First-principles data

gas-phase dissociation IrCp(N2)⁺ → Ir(N2)⁺ + Cp | ωB97M-V//ωB97X-D3(BJ) (remark: not checked against measurements; far from the other functionals) | D(0 K): 4.92 eV
bare Ru(0001), reaction MoO2Cl2 → MoOCl2* + O* at a full inhibitor layer of acetic acid (bound by AcOH → C2H3O2* + ½ H2; 7.6 per nm²), 1.57 nm² cell, gas at 10 Pa | transition-state theory on rev-vdW-DF2//r2SCAN+rVV10 (remark: not checked against measurements; the adsorbed precursor is ionized, so this holds only at about one per cell; the inhibitors move aside, over an unknown barrier; with estimated vibrations) | log10 k_fwd (k_fwd in s⁻¹, adsorbed reactant) at 400 °C: -8.9
isolated system of one neutral iron atom and one neutral germanium atom, lowest electronic state found, positive if the Ge end is positive | scalar-relativistic r2SCAN | electric dipole moment at an internuclear distance of 2 Å: -1.51 D
NiAl [Pm-3m], free-standing 1.21 nm thick (110) film, 6 atomic layers, with 8.6 H atoms/nm² adsorbed in an ordered layer on the top face | PBEsol on rescaled r2SCAN geometries (remark: this method missed its lab check on elements' work functions) | average work function of the top and bottom surfaces: 4.60 eV
amorphous mixed oxide of indium, gallium and zinc in the atomic proportions 1:4:1, In atom (neighbours O at 2.11, 2.11, 2.13, 2.21 and 2.28 Å; nearest metal Ga at 3.08 Å; 5.36 Å from the defect) at an O vacancy (charge +1; the missing O was bonded to 3 Ga; nearest metals Ga at 1.8 Å, Ga at 2.4 Å, Ga at 2.8 Å, Ga at 2.9 Å and Ga at 3.1 Å) | DFT-r2SCAN (remark: not checked against measurements; a learned potential made the glass; this method's Ga and In couplings were 30 to 70% too small in two measured radicals; the isotropic part lacks core polarization; this form is never the stable one in HSE06) | ¹¹⁵In hyperfine tensor average (A_xx + A_yy + A_zz)/3: 40.8 MHz | smallest-magnitude eigenvalue of the In-115 hyperfine matrix: 39.0 MHz | middle eigenvalue of the In-115 hyperfine matrix (ordered by magnitude): 39.2 MHz | principal hyperfine parameter A_ii of ¹¹⁵In (largest in magnitude): 44.0 MHz
surface reaction CH2C(O)O(ads) + O(ads) → CHC(O)O(ads) + OH(ads) on Rh(211) | harmonic transition-state theory on rev-vdW-DF2 (remark: this method missed its lab check on barriers) | log10(k_f/s⁻¹) at 200 °C, per site at unit coverages: -0.7 | log10(k_f/s⁻¹) at 300 °C, per site at unit coverages: 1.6 | log10(k_f/s⁻¹) at 400 °C, per site at unit coverages: 3.3 | common logarithm of the rate constant of the back reaction in s⁻¹ per site, at 300 °C and unit coverages: 0.7
non-crystalline In-Ga oxide of metal composition In:Ga = 3:1, In atom (bonded to 6 O at 2.10 to 2.34 Å), defect-free, quenched sample 3 | r2SCAN with semicore states (remark: such values missed their lab check, which had only other elements; a learned potential made the glass) | QCC C_Q for In-115: -222 MHz
gas-phase reaction MoMe6 + H2O → MoMe5(OH) + CH4 | PBE0-D3(BJ) (remark: not checked against measurements; the barrier from the reactants' complex may be much higher) | single-step enthalpy of the transition state relative to separated reactants at 298 K: 54.9 kJ/mol | ΔS_act at 298 K, 1 bar (one step, reactants at infinite separation): -164 J/(mol K)